Relaxed structures from a DFT study of the reaction SiHCl3* → SiCl3* + H* on Si-terminated C54-TiSi2(111) precovered with 4.4 CH3CH(CH3)O per nm²

They can include metastable forms and reference structures, such as a clean host or a free molecule. Learned potentials proposed many of the starting structures, and made any amorphous part.

A slab (C18H42O6Si48Ti24), relaxed in rev-vdW-DF2 with the first 30 atoms held:
138
Lattice="11.8869 0 0 -3.2621 11.4608 0 0 0 27.5" pbc="T T F"
Si 0.07 2.651 6
Si 6.014 2.651 6
Si 2.945 6.471 6
Si 8.889 6.471 6
Si -0.123 10.292 6
Si 5.82 10.292 6
Si 3.042 1.896 6.934
Si 8.986 1.896 6.934
Si -0.026 5.716 6.934
Si 5.917 5.716 6.934
Si 2.849 9.536 6.934
Si 8.792 9.536 6.934
Ti 5.072 0.384 7.256
Ti 11.016 0.384 7.256
Ti 2.004 4.204 7.256
Ti 7.947 4.204 7.256
Ti -1.065 8.024 7.256
Ti 4.879 8.024 7.256
Ti -0.968 3.448 8.19
Ti 4.975 3.448 8.19
Ti 1.907 7.269 8.19
Ti 7.85 7.269 8.19
Ti -1.162 11.089 8.19
Ti 4.782 11.089 8.19
Si 1.062 1.936 8.512
Si 7.005 1.936 8.512
Si 3.937 5.757 8.512
Si 9.88 5.757 8.512
Si 0.868 9.577 8.512
Si 6.812 9.577 8.512
Si 3.995 1.183 9.439
Si 9.908 1.194 9.437
Si 0.902 5.034 9.442
Si -2.137 8.877 9.448
Si 3.835 8.852 9.432
Si 6.859 5.019 9.45
Si 2.916 3.446 9.706
Si 8.871 3.444 9.693
Si -0.165 7.297 9.728
Si 5.801 7.274 9.702
Si 8.63 11.105 9.708
Si 2.74 11.091 9.763
Si 5.881 2.685 10.541
Si 2.85 6.455 10.528
Si 8.75 6.518 10.488
Si -0.065 2.734 10.577
Si 5.712 10.362 10.695
Si -0.15 10.336 10.762
Ti 1.955 1.201 11.013
Ti 1.875 8.756 11.04
Ti 7.909 1.223 11.116
Ti -1.109 5.019 11.081
Ti 4.867 4.951 11.122
Ti 7.746 8.8 11.093
Ti 7.841 4.214 11.85
Ti 1.909 4.198 11.938
Ti 4.794 8.071 11.87
Ti 4.945 0.34 12.017
Ti 10.839 0.345 11.98
Si 3.948 2.669 12.139
Si 0.836 6.51 12.116
Ti -1.11 8.09 12.064
Si -2.192 10.382 12.101
Si 9.904 2.754 12.192
Si 6.688 6.489 12.21
Si 3.769 10.358 12.236
Si 9.014 6.391 12.81
Si 0.414 2.235 12.898
Si 3.148 6.445 12.875
Si 6.22 2.611 13.065
Si 6.153 9.408 13.511
O 6.742 11.01 13.791
O 1.248 3.411 13.876
O 0.711 10.955 13.855
O -0.585 8.48 14.107
Si -0.876 10.209 14.094
H 5.444 0.672 14.646
H 0.576 5.184 14.649
H 9.964 1.377 14.681
H 3.333 1.976 14.737
H 8.652 3.922 14.719
O 6.274 2.71 14.762
H -1.007 6.614 14.787
H 7.688 0.421 14.876
C 4.534 0.196 15.034
C 9.846 0.341 15.038
H 5.729 6.875 14.965
C 0.906 4.212 15.051
H 6.296 4.762 15.053
O 6.373 8.846 15.077
H 10.777 3.444 15.214
H 3.009 4.709 15.234
H 3.736 8.397 15.176
C -0.773 7.584 15.256
H 1.367 7.262 15.4
H 0.063 0.118 15.523
C 3.59 1.267 15.537
H 9.025 8.131 15.483
C 8.457 0.186 15.625
C 6.653 3.843 15.56
C 8.165 3.918 15.707
C 5.729 7.713 15.69
H 2.23 9.84 15.713
C -0.215 3.569 15.838
H 2.66 0.82 15.927
C 2.173 4.379 15.872
H 5.035 10.637 16.018
C 7.703 11.458 16.004
C 0.506 7.454 16.058
C -1.958 8.015 16.1
C 4.287 8.037 16.056
C 1.677 10.691 16.126
H 0.098 2.587 16.223
H 8.461 4.839 16.235
H 4.083 1.821 16.346
H 8.542 3.054 16.277
H 2.445 3.427 16.347
H 7.61 10.42 16.347
H 3.784 7.128 16.423
H 8.341 0.901 16.455
H -1.763 8.969 16.614
H -0.482 4.205 16.697
H 2.022 5.127 16.662
H 7.51 6.928 16.667
H 0.706 8.352 16.652
H 0.795 10.328 16.675
H 4.884 3.819 16.834
H 0.399 6.612 16.758
H 2.327 11.217 16.843
H 10.911 0.666 16.877
C 5.973 3.703 16.917
H 9.738 7.245 16.865
C 6.528 7.339 16.928
H 4.245 8.798 16.852
H 6.191 2.708 17.336
H 5.98 6.59 17.517
H 6.351 4.458 17.62
H 6.677 8.23 17.559
